Simulation summary

Formula; Symmetry; System; Functional; Result
fluorite-type Al2Cu; -; started as I4/mmm; DFT-PBEsol; "DOS within ~0.2 eV of E_F 0.281 states/eV per atom; average v_F 11.49 10⁵ m/s; energy per atom referenced to the Fm-3m structure -0.91 meV/atom"
Ti4H5; P-42m, tetragonal; +3% biaxial strain in the (001) plane, other dimensions held; SCAN; DOS within ~0.2 eV of E_F 0.561 states/eV per atom
Co2PtNi; C2/m; -; DFT-PBE; "DOS within ~0.2 eV of E_F 1.026 states/eV per atom; average v_F 3.047 10⁵ m/s; spin polarisation in the vicinity of the Fermi level -67.05 %; maximum spin magnetic moment on a single atom 1.805 μB"
ordered ZrSi0.5Ge0.5; Immm, orthorhombic; -; vdW-DF-cx; "DOS within ~0.2 eV of E_F 0.418 states/eV per atom; average v_F 4.296 10⁵ m/s"
HfTiN2; P4/mmm; +2.4% shear strain between [100] and [001]; vdW-DF; "DOS within ~0.2 eV of E_F 0.444 states/eV per atom; average v_F 6.836 10⁵ m/s; E(ε) − E(0) 2.456 meV/atom; tangential stress 3.077 GPa"
MgCAg3; Pm-3m; on the lattice of MgCNi3; DFT-PBE; DOS within ~0.2 eV of E_F 0.120 states/eV per atom
Sn5C3Ge2; R3m, rhombohedral; at 2.5 GPa; DFT-PBEsol; DOS within ~0.2 eV of E_F 0.247 states/eV per atom
VNbO4; Cmmm, orthorhombic; -; revTPSS; "DOS within ~0.2 eV of E_F 0.432 states/eV per atom; spin polarisation in the vicinity of the Fermi level 79.64 %; maximum spin magnetic moment on a single atom 1.577 μB"